Computed values

Compound, Space group, System, Method, Remark, Result
La2RhSn4, No. 38, "(0 1 0)-oriented surface, 4.6 Å thick film", hybrid DFT (HSE06), -, mean density of states in a window of roughly ±0.2 eV centred on EF 0.461 states/eV per atom
MgWRh2, P4/mmm, "(110) surface, 8.1 Å film", HISS, -, mean density of states in a window of roughly ±0.2 eV centred on EF 0.518 states/eV per atom
SmPtSi, I41md, -, rev-vdW-DF2+U+SOC, -, mean density of states in a window of roughly ±0.2 eV centred on EF 1.181 states/eV per atom; maximum spin magnetic moment on a single atom 5.118 μ_B; largest single-atom μ_orb (magnitude) 1.465 μ_B
CuAl5, P4/mmm, "(101) surface, 5.4 Å film", DFT-PBEsol, -, mean density of states in a window of roughly ±0.2 eV centred on EF 0.496 states/eV per atom
CrIr5, No. 38, -, hybrid DFT (HSE06), -, mean density of states in a window of roughly ±0.2 eV centred on EF 0.666 states/eV per atom
RhCo, No. 141, "(1 0 1)-oriented surface, 13.0 Å thick film", BLYP, -, mean density of states in a window of roughly ±0.2 eV centred on EF 1.672 states/eV per atom; spin polarization P close to the Fermi level -17.52 %; maximum spin magnetic moment on a single atom 1.914 μ_B
Pd, No. 166, "(0001)-oriented surface, 6.8 Å thick film", DFT (r2SCAN), -, mean density of states in a window of roughly ±0.2 eV centred on EF 2.298 states/eV per atom
Pt3Ni2Al, No. 65, "(0 1 0)-oriented surface, 17.4 Å thick film", DFT-PBEsol, -, mean density of states in a window of roughly ±0.2 eV centred on EF 1.203 states/eV per atom; spin polarization P close to the Fermi level -49.91 %; maximum spin magnetic moment on a single atom 0.688 μ_B
V11Cr, No. 65, "(0 1 0)-oriented surface, 6.3 Å thick film", hybrid DFT (HSE06), -, mean density of states in a window of roughly ±0.2 eV centred on EF 1.006 states/eV per atom
InGaBi2, No. 122, -, DFT (LDA), -, mean density of states in a window of roughly ±0.2 eV centred on EF 0.097 states/eV per atom
VW3Cr4, No. 123, "(1 1 0)-oriented surface, 10.5 Å thick film", BEEF-vdW, -, mean density of states in a window of roughly ±0.2 eV centred on EF 0.895 states/eV per atom
RbMnVBr6, No. 149, -, DFT-PBEsol, -, mean density of states in a window of roughly ±0.2 eV centred on EF 0.764 states/eV per atom; spin polarization P close to the Fermi level 100 %; Hill-averaged shear modulus GH 6.94 GPa; Young's modulus (Voigt–Reuss–Hill average) 18.18 GPa; C11 33.92 GPa; C12 13.87 GPa
Hf5In, No. 189, "(10-10)-oriented surface, 18.8 Å thick film", DFT-PBEsol, -, mean density of states in a window of roughly ±0.2 eV centred on EF 1.004 states/eV per atom
MoCoNi, No. 156, "(11-20)-oriented surface, 6.5 Å thick film", TM, -, mean density of states in a window of roughly ±0.2 eV centred on EF 1.233 states/eV per atom; spin polarization P close to the Fermi level -24.37 %; maximum spin magnetic moment on a single atom 1.484 μ_B
Pt5In, No. 65, "(0 1 0)-oriented surface, 17.9 Å thick film", DFT (r2SCAN), -, mean density of states in a window of roughly ±0.2 eV centred on EF 0.878 states/eV per atom
Au2Al, -, "(110) film, about 8 Å thick, with Mg for the outermost Al", HSEsol, doubtful, mean density of states in a window of roughly ±0.2 eV centred on EF 0.259 states/eV per atom
Ta6W5Mo, Immm, "(010) surface, 13.6 Å film", hybrid DFT (HSE06), -, mean density of states in a window of roughly ±0.2 eV centred on EF 0.633 states/eV per atom
Cr4GeC2As, No. 187, "(11-20)-oriented surface, 7.3 Å thick film", hybrid DFT (HSE06), -, mean density of states in a window of roughly ±0.2 eV centred on EF 0.198 states/eV per atom; spin polarization P close to the Fermi level 8.92 %; maximum spin magnetic moment on a single atom 2.553 μ_B
Sr4Mg3Al, No. 123, "(1 1 0)-oriented surface, 11.4 Å thick film", DFT-PBEsol, doubtful, mean density of states in a window of roughly ±0.2 eV centred on EF 1.078 states/eV per atom
MgScZr, -, "(100)-oriented slab, thickness ≈ 8 Å", DFT (LDA), -, mean density of states in a window of roughly ±0.2 eV centred on EF 1.139 states/eV per atom
CuZn2Al, -, "(100) film, about 9 Å thick (on the ordered crystal's own axes), with In for the outermost Al", hybrid DFT (HSE06), -, mean density of states in a window of roughly ±0.2 eV centred on EF 0.200 states/eV per atom
MgRu2Sn2, No. 127, "(1 0 0)-oriented surface, 11.2 Å thick film", optB88-vdW, -, mean density of states in a window of roughly ±0.2 eV centred on EF 0.713 states/eV per atom
MgLa2P2, No. 127, "(1 0 0)-oriented surface, 11.5 Å thick film", r²SCAN+SOC, -, mean density of states in a window of roughly ±0.2 eV centred on EF 0.354 states/eV per atom
Ca3AgIn2, No. 123, "(1 1 0)-oriented surface, 10.5 Å thick film", DFT-PBEsol, doubtful, mean density of states in a window of roughly ±0.2 eV centred on EF 0.494 states/eV per atom